DFT results

rhombohedral CuGeSbTe (R3m, rhombohedral), [0001], [11$\bar{2}$0] shear strain component = +2.4%
functional: HISS
calculated bandgap energy: 0.0 eV

monoclinic Hg$_{2}$Tl$_{2}$RbCsS$_{4}$ (P2, monoclinic)
functional: r2SCAN
calculated density: 5.463 g/cm3
mean NN distance: 2.671 Å
lattice constant a: 7.426 Å
unit-cell edge length b: 5.780 Å
cell length c: 8.192 Å
conventional unit cell angle β: 91.57 deg

monoclinic HfTlS$_{2}$Cl (P2$_{1}$/m, monoclinic)
functional: BEEF-vdW
ΔE$_{f}$: -1.4 eV/atom

orthorhombic B$_{5}$N$_{3}$As$_{2}$ (Imm2, orthorhombic)
functional: PET-MAD-S 1.6 (machine-learned potential)
cell volume per atom: 9 Å³/atom

tetragonal AlBP$_{2}$ (P$\bar{4}$m2, tetragonal), at a pressure of 8 GPa
functional: LDA
cell volume per atom: 15 Å³/atom

orthorhombic Bi$_{2}$OS$_{2}$ (Ibam, orthorhombic)
functional: r2SCAN+D3(BJ)
remark: without LO-TO splitting
highest Γ-point phonon frequency: 452 cm^-1

monoclinic Na$_{3}$Fr$_{2}$ICl$_{4}$ (Cm, monoclinic)
functional: PET-MAD-S 1.6 (machine-learned potential)
cell volume per atom: 34 Å³/atom

rhombohedral Ti$_{2}$V$_{3}$Mn intermetallic (R$\bar{3}$m, rhombohedral)
functional: HSE06
calculated bandgap energy: 0.0 eV

tetragonal NbZr$_{2}$C$_{2}$N (I4/mmm, tetragonal)
functional: LDA
electronic density of states near the Fermi level (within about 0.2 eV): 0.325 states/eV per atom

orthorhombic calcium indium bromide CaInBr$_{3}$ (Cmcm, orthorhombic)
functional: r2SCAN
lowest zone-centre optic mode frequency (negative when imaginary): 17.93 cm^-1
average electronic part of the relative permittivity: 3.916
n$_{avg}$ (long-wavelength limit, mean over directions): 1.979

rhombohedral BaSrCuZn intermetallic (R3m, rhombohedral)
functional: LDA
cell volume per atom: 31 Å³/atom

orthorhombic palladium monosilicide (Cmcm, orthorhombic)
functional: WC
electronic density of states near the Fermi level (within about 0.2 eV): 0.311 states/eV per atom
average v$_{F}$: 5.464 10⁵ m/s

tetragonal rubidium calcium cadmium arsenide Rb$_{2}$CaCdAs$_{2}$ (P$\bar{4}$m2, tetragonal)
functional: PBEsol
remark: without LO-TO splitting
highest Γ-point phonon frequency: 233 cm^-1

KLu2FeO6 (R-3)
functional: HSE06
ΔE$_{f}$: -2.3 eV/atom

LaScS2 (R-3m)
functional: SevenNet-l3i5 (machine-learned potential)
cell volume per atom: 21 Å³/atom

monoclinic CdMgCa$_{2}$Sr$_{2}$As$_{2}$Sb$_{2}$ (Cm, monoclinic)
functional: r2SCAN
calculated bandgap energy: 1.2 eV